DFT results

HSE06 predicts that K2MnI5Cl [I4mm] has a calculated bandgap of 0.00 eV.
WC gives CaZr2Ir2 [Fmmm] a calculated bandgap of 0.00 eV.